First-principles data

crystal; symmetry; case; method; result
AlSc3O; Pm-3m; -; vdW-DF3-opt2; softest optical mode frequency at q = 0 (negative if unstable) 227.5 cm-1
ordered Zn0.5Cd0.5O; P4/mmm; -; DFT (LDA); "density of states within about 0.4 eV of the Fermi energy 0.133 states/eV per atom; energy of mixing ΔE_mix (reference states: ZnO and CdO, both in space group Fm-3m) 117.9 meV atom⁻¹"
akimotoite (magnesium metasilicate); -; +6.75% shear strain between [11-20] and [0001]; DFT (r2SCAN); "strain energy Es 13.77 meV atom⁻¹; shearing stress (τ) 7.420 GPa"
Y3As2; R-3m; -; r²SCAN+D3(BJ)+SOC; density of states within about 0.2 eV of the Fermi energy 0.761 states/eV per atom